* Hf3Zr2S8Te2, atomically thin sheet: DFT-HSE06 conduction band minimum below the vacuum level 4.87 eV
* CrSeI (Pmmn): r²SCAN+rVV10 directionally averaged hole effective mass (harmonic mean) 0.206 mₑ, largest local magnetic moment (spin contribution) 3.059 Bohr magnetons
* (100)-oriented YTaAl surface (P4/nmm), t_film = 4.1 Å: r²SCAN+SOC density of states N(E) averaged over approximately EF ± 0.2 eV 0.870 states/eV per atom
* PtCuAl (P-3m1), Pd substituting for Pt, 1 in 12: DFT-HSE06 density of states N(E) averaged over approximately EF ± 0.4 eV 0.280 states/eV per atom
* CaIr4Si2 (P42/mnm), neutral Ir vacancy, calculated in a cell of 28 atoms: DFT-r2SCAN density of states N(E) averaged over approximately EF ± 0.4 eV 0.564 states/eV per atom
* Pu2Ni2Sn (P4/mbm): HISS (remark: not the ground state) density of states N(E) averaged over approximately EF ± 0.2 eV 0.480 states/eV per atom, spin polarization near the Fermi level 36.95 %, largest local magnetic moment (spin contribution) 4.744 Bohr magnetons
* Y4GaTeSe2 (P2/m): DFT-HSE06 density of states N(E) averaged over approximately EF ± 0.4 eV 0.315 states/eV per atom
* (11-20)-oriented HfCu2 surface (P6/mmm), t_film = 8.4 Å: HSE03 (remark: doubtful) density of states N(E) averaged over approximately EF ± 0.2 eV 0.607 states/eV per atom
* CdZn4Te5 (I-4), (100) surface, 4.9 Å film: HISS+SOC computed band gap 2.82 eV
* (001)-oriented V2Pd5 surface (C2/c), t_film = 10.4 Å: DFT-r2SCAN (remark: doubtful) electron work function 4.34 eV
* Sr2Fe2OS2F2 (I4/mmm), neutral native O interstitial, calculated in a cell of 36 atoms: DFT-PBEsol (remark: doubtful) net spin magnetic moment per cell 26.88 Bohr magnetons
* Zr6FeSi2 (P31m), neutral Zr vacancy (14-fold site), calculated in a cell of 27 atoms: optPBE-vdW density of states N(E) averaged over approximately EF ± 0.4 eV 1.015 states/eV per atom
* (10-10)-oriented Ca2Au6Sb surface (P-3m1), t_film = 5.5 Å: r²SCAN+rVV10 (remark: doubtful: it includes the strain energy of another functional's geometry) γ_surf 1.01 J/m²
* BaSrAg6In (P3m1): DFT-PBEsol density of states N(E) averaged over approximately EF ± 0.4 eV 0.427 states/eV per atom, maximum phonon frequency at Γ (simulation cell) 147.6 cm-1, energy relative to the composition-weighted average of Sr2Ag6In and Ba2Ag6In in their P-3m1 forms 2.301 meV/atom
* (110)-oriented Mg5Sc4 surface (I4/mmm), t_film = 13.3 Å: DFT-r2SCAN electron work function 3.30 eV
* C15 TaCo2, Co-site W, substituted fraction x = 1/16: DFT-r2SCAN a 6.807 angstrom, mean distance between the dopant and its 6 nearest neighbours 2.459 angstrom, relative change in volume per atom 2.318 %